Computed values

RPBE//r²SCAN+rVV10 predicts that the reaction Co(hfac)2* → Co(hfac)2(g) at the added Co atom (originally bonded to 4 Cl) on CoCl2(10-14) with one added CoCl2 unit (1.49 nm² cell) (remark: not checked against measurements; another spin state is close in energy; its electronic state is in doubt) has an E_des of the etch product of -1.15 eV.
ωB97M-V//r²SCAN+rVV10 predicts that the reaction Ni(HCOO)* + F* → Ni vacancy + NiF(HCOO)(g) at a top Ni atom (originally bonded to 5 F) on NiF2(110) (1.20 nm² cell) (remark: not checked against measurements) has an E_des of the etch product of 6.11 eV.